With HSE06 ΔSCF on r²SCAN+rVV10 geometries, we obtain for a C atom (bonded to 2 O and C) of intact adsorbed acetic acid on clean amorphous Al2O3 (adsorption density 0.90 nm⁻²) (remark: one small patch, and a learned potential made the glass; at best metastable, as a reacted form is lower; less sure, as electrons probably drifted into a level that the hole pulls down) a BE(C 1s) relative to E_vac of the surface prior to adsorption (single-line experimental calibration) of 296.19 eV.
With RPBE at r²SCAN's lattice, we obtain for a Mg substitutional on Si in 4H-SiC (4H host, defect with charge +1 and trigonal C3v symmetry) an average Mg–C bond length over 4 bonds to the defect Mg of 2.115 Å.
With HSE06, we obtain for an Al-vacancy complex in cubic diamond (C) (M_tot = 2 μ_B at q = -1, M_tot = 1 μ_B at q = -2) a configuration-coordinate difference ΔQ between the q = -1 and q = -2 equilibrium geometries of 0.24 amu^½ Å and a max. atomic displacement, -1/-2 of 0.02 Å.
Calculations on an H atom (of a hydroxyl; nearest O at 0.972 and 2.59 Å; its O has Zn at 2.11 Å (which has 4 O), In at 2.35 Å (6 O), In at 2.44 Å (6 O)) at interstitial H (charge +1; as a hydroxyl; nearest metals Zn at 2.4 Å, In at 2.8 Å, In at 2.8 Å, In at 2.9 Å and In at 3.2 Å) in amorphous In-Zn mixed oxide with a molar In-to-Zn ratio of 2:1 with r2SCAN (remark: such values missed their lab check, which had only other elements; a learned potential made the glass) yield a ²H C_Q of 0.288 MHz and an electric-field-gradient (EFG) asymmetry η of 0.02.